Computed values

[r2SCAN + T-matrix and Boltzmann transport] beta-Ga2O3, C_O center, threefold O site with two tetrahedral Ga neighbors, charge -1, 1 unpaired electron(s), no free-carrier scattering, 1×10²⁰ cm⁻³, direction-averaged (remark: this method missed its lab check on dopants that give free carriers; leaves out scattering by the defect's spin or reorientation): lattice thermal conductivity at room temperature with defect scattering from the mass difference only = 18.7 W m-1 K-1
[r2SCAN on r2SCAN+rVV10 geometries] amorphous HfO2 with 6.7 OH per nm², intact adsorbed TaF5, coverage 0.84 per nm² (remark: one small patch, and a learned potential made the glass): E_vac(with adsorbate) − E_vac(without adsorbate) = 0.96 eV
[r2SCAN+rVV10 on rev-vdW-DF2 geometries] bare rutile GeO2(110), ordered monolayer of the alcohol C18H38O (R-OH → RO* + H*, R = octadecyl, H* on a surface anion) (remark: this kind of calculation missed its lab check; sensitive to the slab's thickness; at one density or more, protons moved, so the layer isn't quite the equation's product): optimal packing density among 2.8, 3.74 and 4.2 (lowest energy per molecule) = 2.80 molecules/nm²
[DFT (PBEsol)] rutile O2Sn, Ru_i center, minimum-energy geometry along the jump path (remark: a rival form or path lies close; not checked against measurements): defect relaxation volume in charge state +2 at E_F = E_VBM = 12.2 Å^3, ΔV_rel (q = +2, E_F = E_C) = 29.4 Å^3
[hybrid DFT (HSE06)] Cl_S + Cl_S defect pair, side by side in one S plane, in free-standing 1L 2H-MoS2: favoured charge state q for E_F in the middle of the gap = 1 e, largest stable q (signed) = 2 e, lowest accessible stable charge state q = 0.00 e
[HSE06 + transition-state theory with r2SCAN prefactors] interstitial H in amorphous In-Ga-Zn oxide (In:Ga:Zn = 4:2:3), 168-atom sample no. 5 (remark: a learned potential made the glass; the activation energy is too high, to judge by measurements): base-10 logarithm of the defect diffusivity in cm²/s at 100 °C in the +1 charge state = -19.8
[r2SCAN on HSE06 geometries] AsGa, As_Ga-V_Ga, charge -2, spin 1/2, about Cs symmetry, nucleus: As with 3 Ga at 2.46 Å and 1 As at 2.58 Å, with the most spin: eQV_zz/h at the ⁷⁵As nucleus = 81.7 MHz, Voronoi spin population of the atom = 0.182 electrons
[PBEsol on HSE06 geometries] hexagonal La2O3 (space group P-3m1), F on O's site next to a vacancy of O, charge -2, spin 3/2, on the O site with 6 La at a mean 2.73 Å and the O site with 4 La at a mean 2.39 Å, about Cs symmetry, nucleus: O with 4 La at 2.30 to 2.43 Å, 2.43 Å from the atom with the most spin, mean of 2 alike (remark: the ground state is unsure): ¹⁷O A_iso = -0.10 MHz, ¹⁷O dipolar hyperfine coupling T (A∥ = a_iso + 2T) = 0.85 MHz, ¹⁷O NQCC = -1.11 MHz, Voronoi spin population of the atom = 0.109 electrons
[DFT (r2SCAN)] CuBe (space group Pm-3m), in shear on (112) along [-1-11], other stresses relaxed (remark: not checked against measurements; the structure may change to another form before the highest stress): engineering shear strain γ at the ideal shear strength = 29.2 %
[DD-RSH-CAM] CuAu-ordered Ga0.5Al0.5As (space group #115), Ti_i center, ordered alloy (remark: a lower state may be missing; a less sure level; less sure for a partly filled d or f shell; this method missed its lab check): donor ionization energy (+/0) = 0.05 eV
[hybrid DFT (HSE06)] interstitial C near the interface of amorphous HfO2 on amorphous InGaZn4O7, 0.4 Å into the amorphous HfO2 from interface 2, bonded to 3 O at charge +4, bonded to 2 O + 1 Zn at charge +2 (remark: one site in one model; not converged with the cell's size; its depth differs with its charge; this method missed its lab check): effective electron correlation energy, U_eff, of the defect in charge state +3 = -2.09 eV
[r2SCAN with semicore states] a-InGaZnO (In:Ga:Zn = 3:1:1), In atom (bonded to 5 O at 2.05 to 2.24 Å), no defects, quench #7 (remark: such values missed their lab check, which had only other elements; a learned potential made the glass): quadrupole coupling constant C_Q of ¹¹⁵In = 310 MHz